First-principles data

DFT (r2SCAN) predicts that the (101)[010] symmetric tilt GB in C11b-structure WSi2 has a closest Si-Si approach of 2.25 Å, a closest Si-W approach of 2.55 Å and a closest W-W approach of 3.21 Å.
ωB97X-D3(BJ) predicts that gaseous Si5H12⁻ (doublet, anion of: neopentasilane) has a shortest Si-Si distance (center to ligand) of 2.318 Å, a longest Si-Si distance (center to ligand) of 2.445 Å, a smallest Si-Si-Si angle (at the central atom) of 95 degrees and a largest Si-Si-Si angle (at the central atom) of 159 degrees.
DFT (r2SCAN) predicts that orthorhombic NiSi (Pnma) (isostructural with MnP, axes chosen so that b < a < c, one-dimensional strain normal to (100), lateral dimensions held constant) has a shortest Si–Si bond length at peak stress among bonds present in the unstrained crystal of 2.88 Å and a maximum Si-Si distance at maximum stress among pairs that are neighbors at zero strain of 2.88 Å.
DFT (r2SCAN) gives cubic Si (Fd-3m) (under (001)[100] shear, all other stress components relaxed) (remark: past the first instability in r2SCAN) a shortest Si–Si bond length at peak stress among bonds present in the unstrained crystal of 2.31 Å and a maximum Si-Si distance at maximum stress among pairs that are neighbors at zero strain of 2.43 Å.
DFT (r2SCAN) gives the (112) twin in C54-TiSi2 (axes labelled so that a < b < c) a closest Si-Si approach of 2.33 Å, a closest Si-Ti approach of 2.49 Å and a closest Ti-Ti approach of 2.97 Å.
DFT (r2SCAN) gives tetragonal MoSi2 (I4/mmm) (C11b crystal stretched along [100] under a constant background P = −2 GPa, stress and strain given as increments from the hydrostatic state, all other stress increments relaxed to zero) (remark: past the first instability in r2SCAN) a shortest Si–Si bond length at peak stress among bonds present in the unstrained crystal of 2.51 Å, a maximum Si-Si distance at maximum stress among pairs that are neighbors at zero strain of 2.78 Å, a minimum Mo–Si distance at maximum stress among atoms that are neighbors in the unstrained crystal of 2.6 Å and a maximum Mo–Si bond length at peak stress (bonds as defined in the unstrained crystal) of 2.74 Å.